DFT results

[r²SCAN] Li3Cd2NbO6 in Fddd: V/N = 10.8 Å³/atom
[r²SCAN] PdCr2O6 in P2/m: V/N = 9.7 Å³/atom
[r2SCAN+rVV10] Cu2SnTe3 in Imm2: K_0 = 55 GPa
[r2SCAN+rVV10] TlIn7P8 in F-43m: net magnetic moment μ = 0.00 μB/atom
[r²SCAN] RbKHfO2(O2) in P2_1/c: K_0 = 43 GPa
[r²SCAN] Ta4PtZn2 in P6/mmm, (30-31) slab: surface formation energy = 2.42 J m-2
[r2SCAN+rVV10] LiBiS2 in I4_1/amd: shear elastic modulus = 37 GPa, Young's modulus E = 91 GPa
[r²SCAN] SrMnO4 in P21/c: V/N = 14.2 Å³/atom
[r²SCAN] CoTeSe in P2_1/c: net magnetic moment μ = 0.33 μB/atom
[r²SCAN] CsTiTaW7Si18N36 in P-6m2: V/N = 13.3 Å³/atom
[r²SCAN] KTi18Ga6C9O6 in P-31m: formation energy = -1.41 eV atom⁻¹
[r2SCAN+rVV10] Cs3B3Te2Se4 in C2/c: V/N = 30.7 Å³/atom